Calculated properties

rev-vdW-DF2 predicts that the band of the symmetric stretch of H bonded to two Ga (mixed with the antisymmetric stretch of H bonded to two Ga; one mode per cell) at the reacting site after the step H2O(g) → OH* + H* (at an adatom and the nearest rest atom (bare Ga and bare Ga)) on clean GaN(0001)-2×2 with Ga adatoms (computational cell 1.0 nm² in area) (remark: the product may have lower forms) has a band position (harmonic approximation) of 944 cm^-1.
rev-vdW-DF2 predicts that the band of the skeletal bend at N bonded to two C and Hf (mixed with the skeletal bend at Hf bonded to three N and Si; the higher in wavenumber of 2 such; 2 modes per cell) at the reacting site after the step Si-H* + Hf(NEtMe)4 → Si-Hf(NEtMe)3* + HNEtMe on H-terminated Si(100)-(2×1) (one H per dimer atom) (computational cell 1.2 nm² in area) (remark: the product may have lower forms) has an intensity-weighted centroid of the harmonic frequencies of 415 cm^-1.
DFT-r2SCAN gives the oxygen self-interstitial neighboring the oxygen self-interstitial in α-quartz silica in P3₂21, #154 (charge +1, C1 but nearly C2 symmetry, local vibrational mode: the only one, mainly a stretch of O-O) (remark: its lab check passed, but had no case like this) a harmonic wavenumber ν̃ of 1708 cm^-1 and a harmonic mode frequency ω (¹⁸O/¹⁸O defect instead of ¹⁶O/¹⁶O) of 1611 cm^-1.
r2SCAN+rVV10 predicts that the band of the bend of OH bonded to two Ga (the 2nd highest in wavenumber of 6 such; 4 modes per cell) on (010) facet of beta-phase Ga₂O₃ hydroxylated to 5.8 terminal and 5.8 bridging OH sites per nm² (computational cell 1.4 nm² in area) (remark: such values missed their lab check in r2SCAN+rVV10; noisy force constants) has an intensity-weighted centroid of the harmonic frequencies of 1166 cm^-1 and a harmonic wavenumber after deuteration (H → D) of 867 cm^-1.
HSE06 at r2SCAN's lattice predicts that carbon incorporated on the aluminum sublattice neighboring yttrium incorporated on the aluminum sublattice in corundum (alumina) (charge +1, C1 symmetry, local vibrational mode: the highest of 3) (remark: its lab check passed, but had no case like this) has a harmonic wavenumber ν̃ of 1470 cm^-1.
HSE06 at r2SCAN's lattice predicts that phosphorus incorporated on the silicon sublattice neighboring hydrogen at an interstitial site in 4H-silicon carbide (4H polytype, charge 0, Cs symmetry, local vibrational mode: the 2nd highest of 5) has a harmonic wavenumber ν̃ of 1508 cm^-1.
rev-vdW-DF2 gives the band of the Si-N stretch of NH2 bonded to Si (mixed with the motion of the slab's own bonds; one mode per cell) at the reacting site after the step N-H* + SiMe2(NMe2)2 → N-SiMe(NMe2)2* + CH4 on β-Si3N4(0001) with 6.0 NH2 and 6.0 NH per nm² (1.5 nm² cell) (remark: such values missed their lab check in r2SCAN+rVV10; the product may have lower forms) a band position (harmonic approximation) of 824 cm^-1.
DFT-PBEsol predicts that the band of the skeletal bend at Hf bonded to F and six O (mixed with the W-O stretch of O bonded to three Hf and W; the highest in wavenumber of 4 such; one mode per cell) at the reacting site after the step O-H* + WF6 → O-WF5* + HF on hydroxylated m-HfO₂(1̄11) with 2.3 terminal and 2.3 bridging OH groups per nm² (computational cell 1.3 nm² in area) (remark: such values missed their lab check in r2SCAN+rVV10; the product may have lower forms) has a band position (harmonic approximation) of 604 cm^-1.
ωB97X-D3(BJ) predicts that gaseous BBrI⁻ (singlet, anion of: bromoiodoboron) has a mode 1 harmonic frequency (3 modes sorted low to high) of 117 cm^-1, a mode 2 harmonic frequency (3 modes sorted low to high) of 361 cm^-1 and a mode 3 harmonic frequency (3 modes sorted low to high) of 471 cm^-1.
PBEsol at r2SCAN's lattice predicts that silicon incorporated on the zirconium sublattice neighboring titanium incorporated on the zirconium sublattice in baddeleyite (zirconia) (charge 0, C1 symmetry, local vibrational mode: the highest of 3, mainly a stretch of O-Si) (remark: its lab check passed, but had no case like this; the structure may be metastable in r2SCAN) has a harmonic wavenumber ν̃ of 881 cm^-1.